{"compound": "CHC* → CH* + C* on Ru(0001)", "method": "rev-vdW-DF2", "r‡(C–C), breaking bond [Å]": 2.12, "absolute value of the transition-state imaginary frequency, frozen slab [cm^-1]": 265, "net Bader charge of the adsorbate at the transition state [e]": -0.89, "zero-point vibrational energy correction to the forward reaction barrier [eV]": -0.05}